Calculated properties

| Compound | System | Functional | Remark | ε(-1/-2) − E_VBM, a-InGaZnO4 [eV] |
|---|---|---|---|---|
| interstitial O near the a-SiO2/a-InGaZnO4 interface in structure model 2 | in InGaZnO4 (amorphous), d = 1.1 Å from interface 2, bonded neighbours 2 In + 1 Zn and 2 In + 1 Zn in charge states +2 and -2, respectively | TASK | one site in one model; a metastable level in HSE06; the glass itself may hold the carrier; not converged with the cell's size; the same calculation in HSE06 missed its lab check | 0.29 |